Calculated properties

TiSnSSe3, free-standing 2D crystal by r²SCAN+rVV10 (remark: doubtful) => workfunction 6.03 eV
Mo4Se5Te3 (Cm) by mBEEF (remark: doubtful: it includes the strain energy of another functional's geometry) => formation energy per atom -0.46 eV atom⁻¹
Cs2NH5(0 1 0) slab (Cm), 6.6 Å film by HSE06 hybrid DFT => surface energy σ 0.15 J m⁻²
Co6Zn2CdSi3 (Cmmm) by DFT-LDA => calculated band gap 0.00 eV
ScTeI (P3m1), neutral vacant Te site, 27-atom cell by r²SCAN+D3(BJ) => mean outward NN displacement Δr around the defect 0.150 angstrom, largest host-atom relaxation distance 0.159 angstrom
LaSb, (110)-oriented film, about 15 Å thick, with Lu for the outermost La by DFT (PBEsol) => workfunction 4.09 eV
beta-HgB4O7, Hg-site Al, 1 in 4 by r2SCAN meta-GGA (remark: doubtful: the result may have an error that comes from the set-up or the analysis) => average distance from the dopant site to its 5 nearest neighbors 1.967 angstrom
Sr5Ag2Zn (Fmmm), Sr-site K (9-fold site), 1 in 20 by TM => D(E) averaged from about 0.4 eV below to about 0.4 eV above EF 0.782 states/eV per atom
Y3AlO6 (R-3), neutral vacant Al site (site 1 of 2), 40-atom cell by HSE06 hybrid DFT => calculated maximum gap around the Fermi energy 5.451 eV, calculated E_LUMO − E_HOMO 0.000 eV, total spin magnetic moment of the cell 3 Bohr magnetons, highest spin magnetic moment among all atomic sites 0.362 Bohr magnetons
Pd2AsSe (P21/c), (001) surface, 11.4 Å film by r²SCAN+rVV10 => D(E) averaged from about 0.2 eV below to about 0.2 eV above EF 0.444 states/eV per atom
MgMnIn4Se8 (R3m), Se-site Bi (next to 3 In and 1 Mg), 1 in 16 by DFT (PBEsol) (remark: not the ground state) => energy of substitution 2.16 eV
KInIBr2 (P1) by r2SCAN meta-GGA => formation energy per atom -1.36 eV atom⁻¹